Simulation summary

Si(100)-(2×1):H surface (initially one H per dimer atom) with HCl added at a coverage of 2.5 nm⁻², recoil ejection of H from the surface, T = 0 K, cell area A = 1.18 nm², outward recoil ⊥ surface, H bound to 1 surface Si, height −0.32 Å relative to the topmost atom by r2SCAN molecular dynamics (remark: this method missed its lab check on differences between elements' cohesive energies; from the kinematics of one elastic head-on hit from behind, so not a sputtering threshold) → incident He ion energy E$_i$ at which T$_{max}$ reaches the recoil threshold 6.32 eV, incident Ne ion energy E$_i$ at which T$_{max}$ reaches the recoil threshold 22.4 eV, incident Ar ion energy E$_i$ at which T$_{max}$ reaches the recoil threshold 42.3 eV, incident Kr ion energy E$_i$ at which T$_{max}$ reaches the recoil threshold 86.5 eV, incident Xe ion energy E$_i$ at which T$_{max}$ reaches the recoil threshold 134 eV, lowest primary electron energy able to impart the threshold recoil 1.86 keV
pristine GaN(10$\bar{1}$0), recoil ejection of N from the surface, kick 50° from the outward normal at a random open azimuth to the N atom, which has 3 N-Ga bonds to the surface and is outermost, 0.99 nm² cell at 0 K by r2SCAN molecular dynamics (remark: not checked against measurements; it probably has to squeeze past another atom; from the kinematics of one elastic head-on hit from behind, so not a sputtering threshold) → incident He ion energy E$_i$ at which T$_{max}$ reaches the recoil threshold 11.9 eV, incident Ne ion energy E$_i$ at which T$_{max}$ reaches the recoil threshold 8.49 eV, incident Ar ion energy E$_i$ at which T$_{max}$ reaches the recoil threshold 10.7 eV, incident Kr ion energy E$_i$ at which T$_{max}$ reaches the recoil threshold 16.7 eV, incident Xe ion energy E$_i$ at which T$_{max}$ reaches the recoil threshold 23.6 eV, lowest primary electron energy able to impart the threshold recoil 50.0 keV
α-cristobalite SiO2(101) with 2.4 OSiMe3 and 2.4 OH per nm², recoil ejection of H from the surface, PKA: outermost H with 1 H–C bond to the surface, direction: outward normal, cell: 1.63 nm², temperature: 0 K by r2SCAN molecular dynamics (remark: not checked against measurements; from the kinematics of one elastic head-on hit from behind, so not a sputtering threshold) → incident He ion energy E$_i$ at which T$_{max}$ reaches the recoil threshold 7.60 eV, incident Ne ion energy E$_i$ at which T$_{max}$ reaches the recoil threshold 27.0 eV, incident Ar ion energy E$_i$ at which T$_{max}$ reaches the recoil threshold 50.9 eV, incident Kr ion energy E$_i$ at which T$_{max}$ reaches the recoil threshold 104 eV, incident Xe ion energy E$_i$ at which T$_{max}$ reaches the recoil threshold 162 eV, lowest primary electron energy able to impart the threshold recoil 2.24 keV
initially clean Cu(110) with 2.8 Cl atoms added per nm², recoil ejection of Cl from the surface, outermost Cl atom with 2 Cl-Cu bonds to the surface, recoil along the outward surface normal, 0.72 nm² cell, 0 K by r2SCAN molecular dynamics (remark: this method missed its lab check on differences between elements' cohesive energies; from the kinematics of one elastic head-on hit from behind, so not a sputtering threshold) → incident He ion energy E$_i$ at which T$_{max}$ reaches the recoil threshold 10.7 eV, incident Ne ion energy E$_i$ at which T$_{max}$ reaches the recoil threshold 4.23 eV, incident Ar ion energy E$_i$ at which T$_{max}$ reaches the recoil threshold 3.93 eV, incident Kr ion energy E$_i$ at which T$_{max}$ reaches the recoil threshold 4.68 eV, incident Xe ion energy E$_i$ at which T$_{max}$ reaches the recoil threshold 5.84 eV, lowest primary electron energy able to impart the threshold recoil 59.7 keV
initially bare TiN(100), then modified (N replaced by 3 Cl: 1.4 per nm²), recoil ejection of Cl from the surface, PKA: outermost Cl with 1 Cl–Ti bond to the surface, direction: outward normal, cell: 0.71 nm², temperature: 0 K by r2SCAN molecular dynamics (remark: not checked against measurements; the fragment may still share charge with the slab where its flight was stopped; from the kinematics of one elastic head-on hit from behind, so not a sputtering threshold) → incident He ion energy E$_i$ at which T$_{max}$ reaches the recoil threshold 11.4 eV, incident Ne ion energy E$_i$ at which T$_{max}$ reaches the recoil threshold 4.51 eV, incident Ar ion energy E$_i$ at which T$_{max}$ reaches the recoil threshold 4.19 eV, incident Kr ion energy E$_i$ at which T$_{max}$ reaches the recoil threshold 4.99 eV, incident Xe ion energy E$_i$ at which T$_{max}$ reaches the recoil threshold 6.23 eV, lowest primary electron energy able to impart the threshold recoil 63.5 keV
pristine AlN(10$\bar{1}$0), recoil ejection of Al from the surface, primary knock-on atom Al, 0.21 Å deeper than the outermost atom, 3 Al–N bonds to the slab, directed along the normal toward vacuum, 0.93 nm² cell, 0 K by r2SCAN molecular dynamics (remark: not checked against measurements; from the kinematics of one elastic head-on hit from behind, so not a sputtering threshold) → incident He ion energy E$_i$ at which T$_{max}$ reaches the recoil threshold 30.5 eV, incident Ne ion energy E$_i$ at which T$_{max}$ reaches the recoil threshold 14.0 eV, incident Ar ion energy E$_i$ at which T$_{max}$ reaches the recoil threshold 14.3 eV, incident Kr ion energy E$_i$ at which T$_{max}$ reaches the recoil threshold 18.6 eV, incident Xe ion energy E$_i$ at which T$_{max}$ reaches the recoil threshold 24.3 eV, lowest primary electron energy able to impart the threshold recoil 148 keV
initially clean Ru(0001) with 5.3 Cl atoms added per nm², recoil ejection of Cl from the surface, outermost Cl atom with 3 Cl-Ru bonds to the surface, recoil along the outward surface normal, 0.76 nm² cell, 0 K by r2SCAN molecular dynamics (remark: this method missed its lab check on differences between elements' cohesive energies; from the kinematics of one elastic head-on hit from behind, so not a sputtering threshold) → incident He ion energy E$_i$ at which T$_{max}$ reaches the recoil threshold 10.9 eV, incident Ne ion energy E$_i$ at which T$_{max}$ reaches the recoil threshold 4.28 eV, incident Ar ion energy E$_i$ at which T$_{max}$ reaches the recoil threshold 3.97 eV, incident Kr ion energy E$_i$ at which T$_{max}$ reaches the recoil threshold 4.74 eV, incident Xe ion energy E$_i$ at which T$_{max}$ reaches the recoil threshold 5.91 eV, lowest primary electron energy able to impart the threshold recoil 60.4 keV